Simulation summary

Calculations on cubic Laves phase CaPt<sub>2</sub> with r2SCAN+rVV10 yield an electronic density of states near the Fermi level (within about 0.2 eV) of 0.666 states/eV per atom.

Calculations on Bi1 Lu2 Sb1 (R-3m, #166) with HSE yield an electronic density of states near the Fermi level (within about 0.2 eV) of 0.100 states/eV per atom.

Calculations on UNiBi2 (P4/nmm) with HSE (remark: not the ground state) yield a magnetization M of 0.6 μ_B/atom.

With LDA, we obtain for ordered Zr<sub>0.5</sub>Ti<sub>0.5</sub>Te<sub>2</sub> (P2/m, #10) (under uniaxial strain of -2% in the [001] direction) a strain energy E<sub>s</sub> of 2.770 meV/atom and a uniaxial tensile stress (negative in compression) of -1.643 GPa.

With WC, we obtain for Al1 Ru1 Se6 Sr2 (Fm-3m, #225) a magnetization M of 0.2 μ_B/atom.

With r2SCAN+D3(BJ), we obtain for CH3F2NOS (P-1) (at 0.5 GPa) an electron effective mass m* of 1.07 m0.

With PET-OMat-S (machine-learned potential), we obtain for manganese aluminum (Pm-3m, #221) (remark: doubtful: the cell is unstable against strain in DFT) an elastic modulus C<sub>11</sub> of 149.1 GPa, an elastic modulus C<sub>12</sub> of 149.4 GPa and an elastic modulus C<sub>44</sub> of 118.5 GPa.

With HSEsol, we obtain for Pb2MgGeS4 (Pmm2) a calculated band-gap energy of 0.4 eV.

With LDA, we obtain for Ba2CoAuN (P4/mmm) an electronic density of states near the Fermi level (within about 0.2 eV) of 0.476 states/eV per atom.

Calculations on Cl6 Cs1 In1 Zn1 (P312, #149) with PBEsol+D3 yield an electron effective mass m* of 0.82 m0.

With GGA-PBEsol, we obtain for PbHg4SeTe4 (Imm2) (on the lattice of CdHg4SeTe4) a harmonic average of the effective mass of holes over crystal directions of 2.308 m0.

Calculations on Ag4 Ca5 Pd1 (P4/mmm, #123) with LDA yield a lowest ω<sub>opt</sub>(Γ) (< 0 if imaginary) of 46.30 cm^-1.